When Al₃Mn₈Nb₃Zn₂ in I4/mmm is calculated with r2SCAN, the calculated E_g is 0.00 eV.

When MoNaS₂ in P1̄ is calculated with r2SCAN, the volume is 17.4 Å3/atom.

Experiment gives Be4B (P4/nmm) a formation enthalpy of -18.8 kcal/mol (298 K). When tetraberyllium boride (Be₄B) in P4/nmm is calculated with r2SCAN, the formation energy from the elements is -0.02 eV per atom.

When Cl₆Na₂Re in P3̄1m is calculated with r2SCAN+rVV10, the calculated E_g is 2.01 eV.